{"formula": "reaction Ru(dmbd)* → Ru* + dmbd* on Ru(10-11)", "case": "dmbd: 2,3-dimethylbutadiene", "xc": "optB88-vdW//rev-vdW-DF2", "remark": "the same calculation in rev-vdW-DF2 missed its lab check; an earlier saddle may be higher", "intrinsic activation energy of the surface step, from the adsorbed reactant [eV]": 0.42}